We ran r2SCAN+rVV10 on a free-standing (11-20) film of 6 cation layers cut from α (corundum, R-3c) Al2O3 (indexed on a 4.8 × 4.8 × 13.0 Å cell, with 1 × (O replaced by 2 Cl) on each face per 36 Å² cell) (remark: not checked against measurements) and found that its in-plane surface stress τ in the direction of the 5.12 Å cell vector (positive in tension) is -1.34 N/m, its surface stress perpendicular to the 5.12 Å cell edge (tensile positive) is 0.61 N/m and its magnitude of the surface shear stress along the 5.12 Å cell edge is 1.86 N/m.